Within HSE06+D3(BJ), WTiS2Se2 (space group P3m1) is found to have a formation energy per atom of -1.04 eV atom⁻¹. Within HSE06, Cr4Ni (space group Fmmm) is found to have an average volume per atom of 11.0 A^3/atom. γ-CsPbI3 (space group Pnma) (+1% biaxial strain in the (001) plane) was studied in HSE06, where its lowest zone-center optical phonon frequency (negative if imaginary) equals 14.66 cm^-1. Au2In2S3Se (space group C2) was studied in PBEsol, where its bulk modulus equals 33 GPa. Within PET-OMAD-S (machine-learned potential), Si7C (space group P-4m2) (-2.4% biaxial strain in the (110) plane) is found to have an average volume per atom of 16.8 A^3/atom. Within PBEsol+SOC, ErFe2Si2 (space group I4/mmm) is found to have a max. atomic spin moment ms of 2.444 μB and a maximum absolute local orbital moment of 3.306 μB. Within r2SCAN, Cd2GeO4 (space group C2/m) is found to have a lowest zone-center optical phonon frequency (negative if imaginary) of 74.47 cm^-1. Cu3Cd (space group Pm-3m) was studied in optB88-vdW, where its density of states N(E) averaged over approximately EF ± 0.2 eV equals 0.290 states/eV per atom. LiTiCu4 (space group F-43m) was studied in r2SCAN, where its density of states N(E) averaged over approximately EF ± 0.2 eV equals 0.715 states/eV per atom. Within PBEsol, Ag6BiSb (space group Pmm2) is found to have a density of states N(E) averaged over approximately EF ± 0.4 eV of 0.285 states/eV per atom, a GH of 15.86 GPa, an E_VRH of 44.98 GPa, a maximum zone-centre phonon frequency ω_max of the modelled cell of 145.5 cm^-1, an Ag3Sb–Ag3Bi mixing energy (Pmmn endmembers as reference) of 5.622 meV per atom and a Voigt-Reuss-Hill Poisson ratio ν_VRH of 0.418. Rh5Cd (space group P4/mmm) (+1.2% uniaxial strain along [110]) was studied in PBEsol, where its lowest zone-center optical phonon frequency (negative if imaginary) equals 82.46 cm^-1. Within PBEsol, Ba3BeN2Se (space group P4/mmm) is found to have an average volume per atom of 24.7 A^3/atom.